r2SCAN run on Na2MoO4 (Fd-3m), -1% biaxial strain in the (001) plane finished: total (electronic + ionic) dielectric constant = 5.8 [lab value: unstrained Na2MoO4 (Fd-3m): static permittivity 4.1 (ceramic, microwave, 13.394 GHz)]
optB86b-vdW run on ordered MoS0.5Se1.5, two-dimensional (2D) nanosheet, +1.6% in-plane biaxial strain (remark: doubtful) finished: VBM depth below vacuum = 5.81 eV
PBE run on Ga6N5P (Cm), +4.5% uniaxial deformation along [010] (remark: doubtful: the gap is so narrow that the bands may be crossed or inverted) finished: calculated smallest valence-to-conduction band gap at the same k-point = 0.033 eV
PET-OMat-S (machine-learned potential) run on Fe2OSe (Cmmm), -1% biaxial strain in the (001) plane finished: elastic strain energy = 3.333 meV per atom, direction-averaged in-plane stress σip (positive for tension) = -3.249 GPa